[r2SCAN+rVV10] Cu2(O2)(SeO4) (P2/c, No. 13): largest atomic magnetic moment = 0.57 μB, spontaneous magnetization = 0.00 T, energetic preference for ferromagnetism over the lowest-lying alternative ordering = -71 meV per magnetic atom
[r2SCAN+rVV10] Cu3SnO5 (P21, No. 4): largest atomic magnetic moment = 0.60 μB, spontaneous magnetization = 0.00 T
[r2SCAN+U] TlFeO2 (P42/mnm, No. 136): largest atomic magnetic moment = 3.66 μB, spontaneous magnetization = 0.00 T, energetic preference for ferromagnetism over the lowest-lying alternative ordering = -330 meV per magnetic atom
[r2SCAN+U+rVV10] CrF3 (chromium(III) fluoride) (P6322, No. 182): largest atomic magnetic moment = 2.39 μB, spontaneous magnetization = 0.00 T, energetic preference for ferromagnetism over the lowest-lying alternative ordering = -12.7 meV per magnetic atom [expt.: CrF3 (rhombohedral VF3 type, R-3c): ordered moment 3 μB (for Cr, neutron diffraction)]
[r2SCAN+rVV10] RuSiO5 (P21, No. 4): largest atomic magnetic moment = 1.08 μB, spontaneous magnetization = 0.00 T, absolute spin polarisation at the Fermi level = 0.00 %, energetic preference for ferromagnetism over the lowest-lying alternative ordering = -198 meV per magnetic atom
[r2SCAN+U] CoPtGa2O6 (Ibca, No. 73): largest atomic magnetic moment = 2.56 μB, spontaneous magnetization = 0.00 T, energetic preference for ferromagnetism over the lowest-lying alternative ordering = -2 meV per magnetic atom
[DFT-r2SCAN] ZrTi3Mn6Cu2 (P3m1, No. 156): largest atomic magnetic moment = 3.37 μB, spontaneous magnetization = 0.91 T, absolute spin polarisation at the Fermi level = 4 %
[r2SCAN+rVV10] NbSeF2 (P-1, No. 2): largest atomic magnetic moment = 0.73 μB, energetic preference for ferromagnetism over the lowest-lying alternative ordering = -38 meV per magnetic atom
[r2SCAN+U+rVV10] MoF4 (molybdenum tetrafluoride) (P63/m, No. 176): largest atomic magnetic moment = 0.98 μB, spontaneous magnetization = 0.00 T, energetic preference for ferromagnetism over the lowest-lying alternative ordering = -42 meV per magnetic atom
[DFT-r2SCAN] LaYIrO5 (C2/m, No. 12) (remark: the magnetic order is undecided): largest atomic magnetic moment = 0.45 μB, spontaneous magnetization = 0.00 T, absolute spin polarisation at the Fermi level = 0.00 %, energetic preference for ferromagnetism over the lowest-lying alternative ordering = -2 meV per magnetic atom
[DFT-r2SCAN] Ti6MnSb (Pm-3, No. 200): largest atomic magnetic moment = 3.60 μB, spontaneous magnetization = 0.22 T, absolute spin polarisation at the Fermi level = 13 %, energetic preference for ferromagnetism over the lowest-lying alternative ordering = 33 meV per magnetic atom
[DFT-r2SCAN] Sr2MnOS3 (Cmc21): largest atomic magnetic moment = 4.13 μB, spontaneous magnetization = 0.00 T, energetic preference for ferromagnetism over the lowest-lying alternative ordering = -50 meV per magnetic atom